Boltzmann equation in r²SCAN predicts that BaGa2Se4 in Cccm has a ratio of coherence conductivity κc to total lattice thermal conductivity κL at 300 K (BTE with the r2SCAN functional) of 4.09 %, a maximum-to-minimum directional phonon thermal conductivity ratio at 300 K from the r²SCAN functional of 2.96, a lattice thermal conductivity along the least conductive direction at 300 K (r2SCAN) of 1.37 W/(m·K), a mean relative phonon linewidth at 300 K (r2SCAN) of 1.6 % and a directionally averaged lattice thermal conductivity κL at 300 K from the r2SCAN phonon BTE of 2.34 W/(m·K).
HSE06 gives Cr2MgSe4 in C2/m, #12 a calculated minimum direct energy gap of 1.59 eV.
r2SCAN predicts that Al4HgAs4S in R3m, #160 has a formation energy from the elements of -0.58 eV atom⁻¹.
r²SCAN+rVV10 gives Zn8Te7Se in F-43m, #216 a formation energy from the elements of -0.56 eV atom⁻¹.
PBEsol gives Ni3GeS in Pmc21, #26 a compression modulus of 145 GPa.
r²SCAN+rVV10 predicts that a Ga2PbTe4(001) slab in Cccm, #66 has a γ_surf of 0.33 J/m^2.
r2SCAN predicts that Nb4ZnLi2O12 in P1, #1 has a compression modulus of 120 GPa.
HSE06 predicts that ZnMgSeS in P3m1, #156 has a calculated E_gap of 3.13 eV.
r²SCAN+U predicts that NiLiAsO4 in Imma, #74 has a Λ50 (r2SCAN+U phonon BTE, 300 K) of 36.5 nm and a 4-phonon to total scattering rate ratio τ_4ph⁻¹/τ_tot⁻¹ for heat-carrying modes (phonon BTE, r2SCAN+U, 300 K) of 4.5 %.
r²SCAN+rVV10 predicts that Ca2P2Se6 in P21/c, #14 has a density ρ of 4.14 g/cm3, a decomposition energy (negative if stable) of -94 meV atom⁻¹ and an E_coh per atom of 3.84 eV atom⁻¹.
r2SCAN predicts that MoTa3 in Immm, #71 has a rigidity modulus of 73 GPa and a modulus of elasticity of 197 GPa.
G₀W₀@r²SCAN predicts that OsCa4N4 in P-1, #2 has a hot-electron lifetime at 2 eV (G0W0) of 3.5 fs, a mean free path for inelastic scattering of 2 eV electrons at the G0W0 level of 0.6 nm, a mean free path for inelastic scattering of 5 eV electrons at the G0W0 level of 0.3 nm, a G0W0 hole lifetime at 2 eV of 5.9 fs and an inelastic scattering length of holes at 2 eV in the G0W0 approximation of 0.5 nm.
Meep, on r²SCAN predicts that B2 PtSc in Pm-3m, #221 has a photomask dense-line image contrast of 92.1 % and a mask-induced best-focus difference between two pitches of 9.1 nm.
r²SCAN+rVV10 gives a NbTaB(021) slab in Cmcm, #63 a γ_surf of 3.42 J/m^2.
r²SCAN+rVV10 gives Bi2Ba4I in I-42d, #122 a magnetic moment of 0.14 μB/atom.
HSE06 predicts that SnMg2SiAs4 in I-4, #82 has a calculated minimum direct energy gap of 1.84 eV.
strained cells' levels (r²SCAN, without spin-orbit coupling) predicts that CdMgTeS in R3m, #160 has a valence-band deformation potential of 3.0 eV.
r2SCAN gives a Fe4VTi5(105) slab in P4/mmm, #123 a work function Φ of 4.46 eV.
r²SCAN+rVV10 gives Fe2Ho2Si2C in C2/m, #12 (remark: 4f moments left out) a maximum on-site magnetic moment of 1.36 μB, a saturation magnetization of 0.00 T, a magnitude of the spin polarization at the Fermi level of 0.00 % and an energy of the lowest non-ferromagnetic order relative to the ferromagnetic state of -28 meV per magnetic atom.
anisotropic Eliashberg theory in r²SCAN gives Zr8Mg in I4/mmm, #139 an anisotropic Migdal–Eliashberg critical temperature Tc (r²SCAN, SOC-corrected where applicable) of 5.8 K.
r²SCAN, with independent particles predicts that Ti3LiN4 in Cmmm, #65 has a 193 nm k value of the film of 1.78, a refractive index n of the film at 193 nm of 2.47 and an absorber thickness for OD = 3 at λ = 193 nm of 58 nm.
strained cells' levels (r²SCAN, without spin-orbit coupling) predicts that SnMgTl2Te4 in I-42m, #121 has a valence-band deformation potential of 3.4 eV.
HSE06 gives Ti3Bi3LaO12 in Pc, #7 a calculated E_gap of 3.80 eV.
r²SCAN, with independent particles gives TaRuO4 in I41md, #109 a 248 nm k value of the film of 0.76 and a refractive index n of the film at 248 nm of 2.31.